First-principles data

Formula  Symmetry  System  Functional  Remark  Result
InAl7N5As2P  Pm, no. 6  -  HSE06 hybrid DFT  -  orientationally averaged effective hole mass (harmonic average) 0.414 m_0; InAl7N5P3–InAl7N5As3 mixing energy (Pm endmembers as reference) 8.631 meV per atom
CoB  Pnma, no. 62  -  TM  -  D(E) averaged from about 0.2 eV below to about 0.2 eV above EF 0.216 states/eV per atom
Ca2SrBr6  P-62m, no. 189  -  r2SCAN meta-GGA  without LO-TO splitting  highest Γ-point phonon frequency 172 cm-1
CuCNSe  R3m, no. 160  -  DFT-LDA  without LO-TO splitting  highest Γ-point phonon frequency 2189 cm-1
ScMnRh2  P4/mmm  -  DFT (PBEsol)  -  volume per atom 14.7 Å³ per atom
AlB2P2Sb  P3m1, no. 156  -  HISS  -  lowest zone-centre optic mode frequency (negative when imaginary) 107.9 cm-1
WPtAg  P4/nmm, no. 129  (001) in-plane biaxial strain of +2.4%  BLYP  -  D(E) averaged from about 0.2 eV below to about 0.2 eV above EF 0.447 states/eV per atom; strain energy 16.38 meV per atom; average in-plane normal stress (+ tensile, − compressive) 6.030 GPa
RbCsZn2P2  P-3m1, no. 164  -  TASK  -  theoretical band gap 1.73 eV